Calculations on a small hole polaron in Cu3P4S3Br3 [Pnma] with r2SCAN (remark: no self-trapped carrier was found) yield an E_ST of 0.00 eV. Calculations on O on Te's site in wurtzite MgTe [P63mc] with r2SCAN+rVV10 with HSE06 band edges yield an ε(+1/0) − E_v of 0.14 eV, an E_c − ε(+1/0) of 3.24 eV, an ε(0/-1) − E_v of 2.99 eV and an E_c − ε(0/-1) of 0.38 eV.